Calculated properties

DFT-LDA run on rocksalt-structured MgO/BeO superlattice with (111) interfaces, 2:1 cation layers per repeat, no external stress (remark: not checked against measurements; the rock-salt cell is probably only metastable; the rock-salt cell is far from its ideal form) finished: energy with respect to 0.667 rock-salt MgO + 0.333 wurtzite BeO = 367.9 meV per formula unit